Computed values

We ran the RPA on a reaction (on r2SCAN's orbitals) on SrCaRuH₆ (space group F4̄3m) (reaction: release_H2) and found that its RPA H₂ release energy is 1.82 eV per molecule. When Ca₂RuH₆ (space group Fm3̄m) (reaction: release_H2) is calculated with the RPA on a reaction (on r2SCAN's orbitals), the RPA H₂ release energy is 1.87 eV per molecule. When SrCa₂H₆ (space group Pnma) (reaction: release_H2) is calculated with the RPA on a reaction (on r2SCAN's orbitals), the RPA H₂ release energy is 1.88 eV per molecule.